Calculated properties

* monoclinic Bi₂MnHfS₆ (P2₁/c, no. 14): r2SCAN+rVV10 energy of formation -0.96 eV per atom
* orthorhombic Zn₂Ni₂O₅ (Cmm2, no. 35): r2SCAN+U density 6.12 g/cm³, energy above competing phases 57 meV/atom, states at Fermi level 0.12 per eV per atom
* hexagonal PdIn₂GeTe₅ (P6₃/mmc, no. 194): r2SCAN+rVV10 density 5.83 g/cm³, energy above competing phases 272 meV/atom, cohesive energy 3.01 eV/atom, states at Fermi level 0.37 per eV per atom
* monoclinic YBiIrO₅ (P2₁/c, no. 14): r2SCAN+rVV10 energy of formation -1.88 eV per atom
* La3Cu2In3 (P-62m): r²SCAN density 7.03 g/cm³, energy above competing phases 77 meV/atom, cohesive energy 3.78 eV/atom, states at Fermi level 0.58 per eV per atom
* monoclinic InSn₃Sb (Cm, no. 8): r2SCAN+rVV10 shear modulus 24 GPa, Young's modulus 60 GPa
* monoclinic Mn₄N₃ (C2/m, no. 12): r²SCAN largest atomic moment 3.38 μB, magnetisation 0.00 T, size of the spin polarisation at Fermi level 0.00 %, lead of parallel spins over the best other order -249 meV per magnetic atom
* triclinic IrI₂Br₂ (P-1, no. 2): r2SCAN+rVV10 density 6.40 g/cm³, energy above competing phases 9 meV/atom, cohesive energy 2.94 eV/atom
* trigonal Nb₃Rh₂As₂ (P-3, no. 147): r2SCAN+rVV10 energy of formation -0.57 eV per atom
* monoclinic Sr₃PtTe₄ (P2₁/m, no. 11): r²SCAN net moment 0.00 μB per atom
* orthorhombic YFe₂CAs (Cmcm, no. 63), double counting: fixed, bands: pbesol, kelvin: 600: PBEsol+DMFT at 600 K with a fixed double counting, paramagnetic paramagnet's gap by DMFT 0.0 eV, mass enhancement by DMFT 1.70, electronic heat capacity coefficient γ by DMFT, per formula unit 14.0 mJ/(mol K²), paramagnet's largest lasting local moment along one axis by DMFT 0.54 μB, largest instantaneous local moment along one axis by DMFT 1.86 μB
* tetragonal YMoSe₃ (P4/mmm, no. 123): r2SCAN+rVV10 energy of formation -1.09 eV per atom